At the PBEsol level, Ru substitution for Si at the (011) TB in MnP-type NiSi (one impurity atom per 0.66 nm²) (remark: not checked against measurements) shows an energy change on moving the solute from a substitutional site in bulk NiSi to the most stable segregation site of -0.15 eV.